Crystal & Space group & Theory & Near-Fermi-level density of states (DOS, window half-width ≈ 0.2 eV) [states/eV per atom] \\
\hline
Ag1 Al1 Cu2 S4 & No. 121 & HSE12s & 0.631 \\
BaGe2 (barium digermanide) & No. 164 & rev-vdW-DF2 & 0.120 \\